Calculations on orthorhombic NaLi₃Si₆ in Pnma with r2SCAN yield an avg. Bader vol. (Na) of 9.8 Å³, an avg. Bader vol. (Li) of 3.8 Å³ and an avg. Bader vol. (Si) of 25.6 Å³. Calculations on ThCo3 in R-3m with r2SCAN yield an avg. Bader vol. (Th) of 20.5 Å³ and an avg. Bader vol. (Co) of 13.3 Å³. With r2SCAN, we obtain for tetragonal CeRu₂Si₂ in I4/mmm an avg. Bader vol. (Ce) of 19.3 Å³, an avg. Bader vol. (Ru) of 19.0 Å³ and an avg. Bader vol. (Si) of 14.2 Å³. Calculations on tetragonal Mg₂NiPd₉ in P4/mmm with r2SCAN yield an avg. Bader vol. (Mg) of 5.3 Å³, an avg. Bader vol. (Ni) of 11.2 Å³ and an avg. Bader vol. (Pd) of 17.3 Å³. With r2SCAN, we obtain for monoclinic Ta₈W₂Mo in C2/m an avg. Bader vol. (Ta) of 16.6 Å³, an avg. Bader vol. (W) of 19.8 Å³ and an avg. Bader vol. (Mo) of 18.4 Å³. With r2SCAN, we obtain for monoclinic Cu₆Au₃Ge in P2₁/m an avg. Bader vol. (Cu) of 11.3 Å³, an avg. Bader vol. (Au) of 18.4 Å³ and an avg. Bader vol. (Ge) of 14.8 Å³. With r2SCAN, we obtain for rhombohedral Pd₁₂Cu₆Bi in R-3 an avg. Bader vol. (Pd) of 15.6 Å³, an avg. Bader vol. (Cu) of 11.6 Å³ and an avg. Bader vol. (Bi) of 17.1 Å³. With r2SCAN, we obtain for cubic ScMgRh₂ in Fm-3m an avg. Bader vol. (Sc) of 9.8 Å³, an avg. Bader vol. (Mg) of 5.2 Å³ and an avg. Bader vol. (Rh) of 23.6 Å³. Calculations on orthorhombic Ba₂Ag₃Al₅ in Ibam with r2SCAN yield an avg. Bader vol. (Ba) of 26.6 Å³, an avg. Bader vol. (Ag) of 29.0 Å³ and an avg. Bader vol. (Al) of 19.3 Å³. Calculations on triclinic Sr₆Ca₂Co₅Fe₃O₂₄ in P1 with r2SCAN+U yield an avg. Bader vol. (Sr) of 14.9 Å³, an avg. Bader vol. (Ca) of 11.7 Å³, an avg. Bader vol. (Co) of 6.9 Å³, an avg. Bader vol. (Fe) of 6.6 Å³ and an avg. Bader vol. (O) of 11.8 Å³. Calculations on orthorhombic CaAg₂Bi₂ in Cmcm with r2SCAN+rVV10 yield an avg. Bader vol. (Ca) of 14.8 Å³, an avg. Bader vol. (Ag) of 20.2 Å³ and an avg. Bader vol. (Bi) of 34.7 Å³. Calculations on monoclinic Ag₂SbCl₈ in C2/m with r2SCAN+rVV10 yield an avg. Bader vol. (Ag) of 19.5 Å³, an avg. Bader vol. (Sb) of 12.7 Å³ and an avg. Bader vol. (Cl) of 28.8 Å³. Calculations on monoclinic Rb₃PuBr₆ in P2₁/c with r2SCAN+U yield an avg. Bader vol. (Rb) of 30.3 Å³, an avg. Bader vol. (Pu) of 21.5 Å³ and an avg. Bader vol. (Br) of 46.1 Å³. With r2SCAN+rVV10, we obtain for CaLaY2Te4 in P2/m an avg. Bader vol. (Ca) of 14.7 Å³, an avg. Bader vol. (La) of 24.4 Å³, an avg. Bader vol. (Y) of 17.5 Å³ and an avg. Bader vol. (Te) of 42.9 Å³. With r2SCAN, we obtain for monoclinic Fr₃(SO₄)₂ in C2/m an avg. Bader vol. (Fr) of 40.1 Å³, an avg. Bader vol. (S) of 3.6 Å³ and an avg. Bader vol. (O) of 18.0 Å³. With r2SCAN, we obtain for rhombohedral YCo₃Si₇ in R-3c an avg. Bader vol. (Y) of 13.0 Å³, an avg. Bader vol. (Co) of 13.0 Å³ and an avg. Bader vol. (Si) of 13.4 Å³.